Calculated properties

Pd3Bi [P4/mmm] by DFT (r2SCAN) → net spin moment 0.00 μ_B/atom
Ca2Ni3F15 [P1] by r2SCAN+U → density 3.63 g/cm3
cubic Cs₂AgLaCl₆ [Fm-3m, no. 225] by DFT (r2SCAN) → compression modulus 26 GPa
orthorhombic Ta₈TeBr [Amm2, no. 38] by r2SCAN+rVV10 → density 13.69 g/cm3, energy above the lowest-energy combination of other phases 83 meV/atom, energy of cohesion 7.21 eV/atom, DOS at the Fermi level 0.79 per eV per atom